{"formula": "Mg₃Y₃AgSi₂", "sg": "P6̄2m, No. 189", "xc": "PET-OMat-S (machine-learned potential)", "remark": "without LO-TO splitting", "highest optical phonon frequency at Γ [cm-1]": 290}
{"formula": "ordered Cd₀.₂₅Zn₀.₇₅Te₀.₇₅Se₀.₂₅", "sg": "Pmm2, No. 25", "xc": "MACE-MPA-0 (machine-learned potential)", "heat of formation [eV per atom]": -0.52}
{"formula": "CdZnSSe", "sg": "R3m", "xc": "PBEsol", "remark": "without LO-TO splitting", "highest optical phonon frequency at Γ [cm-1]": 300}
{"formula": "Zr₂Ru", "sg": "P3̄m1, No. 164", "xc": "r²SCAN-L", "mean atomic volume [Å³/atom]": 19.0}
{"formula": "MgSnF₆ (magnesium hexafluorostannate)", "sg": "Fm3̄m, No. 225", "case": "at a pressure of 16 GPa", "xc": "PET-OMat-S (machine-learned potential)", "mean atomic volume [Å³/atom]": 13.8}
{"formula": "TaPt₂S₃Te₂Se", "sg": "Cm, No. 8", "xc": "r²SCAN+D3(BJ)", "average nearest-neighbor distance around Se (CN = 3) [Å]": 2.624, "average nearest-neighbor distance around Te (CN = 3) [Å]": 2.697}
{"formula": "TaAu₂Cu", "sg": "P4/mmm, No. 123", "xc": "mBEEF", "mean atomic volume [Å³/atom]": 15.4}
{"formula": "Na2SiSeO6", "sg": "R3", "case": "+2.25% biaxial strain in the (11-20) plane", "xc": "GW (G0W0@r²SCAN)", "calculated Eg (direct) [eV]": 5.930}
{"formula": "ordered Sn₀.₁₂₅Ge₀.₁₂₅Si₀.₇₅", "sg": "Pm, No. 6", "case": "under +2.25% shear between [100] and [001]", "xc": "CHGNet 0.3.0 (machine-learned potential)", "lowest optical phonon frequency at Γ (imaginary shown as negative) [cm-1]": 56.95}
{"formula": "BeCdO₂", "sg": "I4̄2d, No. 122", "case": "at a pressure of 12 GPa", "xc": "PBEsol+D3(BJ)-ATM", "mean atomic volume [Å³/atom]": 9.4}
{"formula": "ZrGeO₄ (zirconium germanate)", "sg": "C222₁, No. 20", "case": "in the unit cell of TiGeO₄", "xc": "HSE06", "calculated bandgap [eV]": 6.39}
{"formula": "Pt4Pd3Si", "sg": "I4/mmm", "xc": "LDA", "N(E) within ~0.2 eV of EF [states/eV per atom]": 1.014}
{"formula": "Ga₇As₄Sb₃", "sg": "R3m, No. 160", "xc": "GAM", "heat of formation [eV per atom]": -0.22}
{"formula": "zinc gallate spinel", "xc": "r2SCAN", "lowest optical phonon frequency at Γ (imaginary shown as negative) [cm-1]": 133.6}
{"formula": "ordered Hg₀.₁₂₅Zn₀.₈₇₅S₀.₇₅Te₀.₂₅", "sg": "P3m1, No. 156", "case": "biaxial ε∥ = +1%, (0001) plane", "xc": "PBEsol", "remark": "without LO-TO splitting", "highest optical phonon frequency at Γ [cm-1]": 330}
{"formula": "Sc₂InN₃", "sg": "Immm, No. 71", "case": "biaxial ε∥ = -0.8%, (010) plane", "xc": "LDA", "calculated bandgap [eV]": 1.03}
{"formula": "CsKZn2P2", "sg": "P-3m1", "xc": "r2SCAN", "mean atomic volume [Å³/atom]": 26.2}
{"formula": "Bi3SbO2Se4", "sg": "Cm", "xc": "BEEF-vdW", "mean atomic volume [Å³/atom]": 26.2}
{"formula": "ordered BaGe₁.₅Si₀.₅", "sg": "P6̄m2, No. 187", "xc": "HSE06", "calculated bandgap [eV]": 0.00}
{"formula": "ordered K₀.₅Li₀.₅CuBr₂", "sg": "I222, No. 23", "xc": "PBEsol", "heat of formation [eV per atom]": -1.03}
{"formula": "ordered GeS₀.₂Se₀.₂Te₀.₆", "sg": "Cm, No. 8", "case": "+2% equibiaxial strain in (001), other strain components zero", "xc": "PBEsol", "calculated bandgap [eV]": 0.42}
{"formula": "Mg₂ZnO₃", "sg": "Immm, No. 71", "case": "uniaxial strain ε = -0.8% along [001]", "xc": "HSE06", "calculated Eg (direct) [eV]": 5.389}
{"formula": "Ga6NPSb4", "sg": "Pmm2", "xc": "LDA", "calculated bandgap [eV]": 0.00}
{"formula": "LaRuC₂", "sg": "Cmcm, No. 63", "xc": "optB88-vdW", "N(E) within ~0.2 eV of EF [states/eV per atom]": 0.563}
{"formula": "Rb₃YCl₆", "sg": "R3̄, No. 148", "case": "in the unit cell of Rb₃YBr₆", "xc": "HSE06", "remark": "without LO-TO splitting", "highest optical phonon frequency at Γ [cm-1]": 238}
{"formula": "SrBeSbH", "sg": "P3m1, No. 156", "case": "uniaxial strain ε = -3% along [0001]", "xc": "r²SCAN+rVV10", "energy relative to the unstrained structure [meV per atom]": 4.387, "σ (uniaxial, tension positive) [GPa]": -2.405}
{"formula": "NbVMoO₈", "sg": "Cm, No. 8", "xc": "r2SCAN", "D_calc [g/cm3]": 4.112, "avg. NN distance rNN [Å]": 1.769, "lattice constant a [Å]": 19.75, "unit-cell parameter b [Å]": 3.721, "conventional unit-cell parameter β [degrees]": 90.62, "average nearest-neighbor distance around V (CN = 5) [Å]": 1.851}
{"formula": "AgAuSn", "sg": "I4mm, No. 107", "xc": "SevenNet-0 (machine-learned potential)", "lowest optical phonon frequency at Γ (imaginary shown as negative) [cm-1]": 53.17}
{"formula": "tetragonal yttrium niobate", "xc": "PBEsol", "low-frequency dielectric constant": 21.0}
{"formula": "NbCu₂Pt", "sg": "P4/mmm, No. 123", "case": "in the unit cell of NbRu₂Pt", "xc": "LAK", "N(E) within ~0.2 eV of EF [states/eV per atom]": 1.238, "mean Fermi speed [10⁵ m/s]": 2.832}
{"formula": "Sn3SiGe4", "sg": "Amm2", "xc": "HSE06", "calculated bandgap [eV]": 0.00}
{"formula": "CsCl-type strontium oxide", "xc": "RPA@r²SCAN", "E − E_rocksalt [meV per atom]": 385.3}